Q: What does DFT (r2SCAN) give for Ca1 Ge3 La2 Pd4 in P-4m2, #115?
A: The Drude plasma frequency is 3.55 eV, the square root of the mean-square Fermi velocity is 4.25 ×10⁵ m/s, the ρλ is 17.3 ×10⁻¹⁶ Ω m², the lowest free-carrier plasma energy is 2.86 eV, the ω_p,max is 3.85 eV and the resistivity × MFP along the best axis is 14.4 ×10⁻¹⁶ Ω m².

Task: estimate the r2SCAN+U+rVV10 result for Br6 Ti1 Tl3 in P2_1/c, #14.
Answer: size of the spin moment per titanium atom with spin-orbit interaction included 0.89 μ_B and total m_s (with SOC) 1.00 μB per formula unit

Task: estimate the r2SCAN+rVV10 result for C10H10CuN2O4 in P-1, #2.
Answer: average partial charge on nitrogen by Bader partitioning -1.28 e, average partial charge on hydrogen by Bader partitioning 0.08 e, average partial charge on copper by Bader partitioning 1.19 e, average partial charge on carbon by Bader partitioning 0.55 e and average partial charge on oxygen by Bader partitioning -1.22 e

Task: estimate the DFT (r2SCAN) result for P1 Pd1 Yb1 in I4_1md, #109.
Answer: ytterbium 5d density of states at the Fermi energy per eV per ytterbium atom 0.18, ytterbium 4f density of states at the Fermi energy per eV per ytterbium atom 2.72, palladium 4d density of states at the Fermi energy per eV per palladium atom 0.18 and phosphorus 3p density of states at the Fermi energy per eV per phosphorus atom 0.28

Q: What does DFT (r2SCAN) give for Nd2Tl in P63/mmc?
A: The ε_2^inter(3 eV) is 14 and the ε_2^inter(5 eV) is 4.8.

Q: What does r2SCAN+U give for Ca4MnF10 in R-3m?
A: The average Bader volume of Ca is 11.2 Å3, the average Bader volume of Mn is 10.2 Å3 and the average Bader volume of F is 14.0 Å3.

Task: estimate the DFT (r2SCAN) result for La3Ni3Ir in Cmcm.
Answer: Drude plasma frequency 2.34 eV, square root of the mean-square Fermi velocity 2.43 ×10⁵ m/s, ρλ 24.4 ×10⁻¹⁶ Ω m², lowest free-carrier plasma energy 1.99 eV, ω_p,max 2.68 eV and resistivity × MFP along the best axis 20.1 ×10⁻¹⁶ Ω m²

Q: What does hybrid DFT (HSE06) give for Ag6RhF12 in R-3?
A: The magnitude of the largest Ag magnetic moment within atomic spheres is 0.30 μ_B, the magnitude of the largest F magnetic moment within atomic spheres is 0.12 μ_B and the magnitude of the largest Rh magnetic moment within atomic spheres is 0.12 μ_B.